With DD-PBE0 on HSE06 geometries, we obtain for a F interstitial defect neighboring a H interstitial defect in bixbyite In2O3 (charge +1, spin 1/2, about C1 symmetry, nucleus: In with 6 O at 2.09 to 2.24 Å, 2.24 Å from the atom with the most spin) (remark: the defect's images may have set the spin's place; the isotropic part lacks core polarization) a ¹¹⁵In isotropic hyperfine constant of -278 MHz and a ¹¹⁵In dipolar hyperfine coupling T (A∥ = A_iso + 2T) of -5.62 MHz.